harmonic transition-state theory on optB88-vdW//rev-vdW-DF2 predicts that the reaction H2O* → OH* + H* on Ru(0001) precovered with 1.3 dmpd per nm² (1.59 nm² cell, dmpd: 2,4-dimethylpentadienyl) (remark: the same calculation in rev-vdW-DF2 missed its lab check on clean surfaces' barriers; any barrier to entering the layer is left out) has a log₁₀ of the reaction probability per gas-surface collision at 300 °C, without blocking by the layer of -3.1.
harmonic transition-state theory on optB88-vdW//rev-vdW-DF2 gives the reaction MoCp2Cl2* → Mo(cyclo[CCHCHCHCH])CpCl2* + H* on Mo(110) precovered with 5.7 CH3 per nm² (slab area 1.75 × 10⁻¹⁴ cm² per cell) (remark: the same calculation in rev-vdW-DF2 missed its lab check on clean surfaces' barriers; any barrier to entering the layer is left out; may be too fast, as any rise to the separated fragments isn't counted) a log₁₀ of the reaction probability per gas-surface collision at 300 °C, without blocking by the layer of 0.0.